| Compound | Symmetry | Case | Theory | Lattice constant a [Å] | Lattice constant c [Å] | Density [g/cm³] | Mean distance to the nearest neighbour [Å] | Shortest distance from In to its first shell of neighbours [Å] | Longest distance from In to its first shell of neighbours [Å] |
|---|---|---|---|---|---|---|---|---|---|
| In2GaSeS3 | P3m1, #156 | at 3 GPa | PBE+D3(BJ) | 3.863 | 12.48 | 4.886 | 2.454 | 2.502 | 2.753 |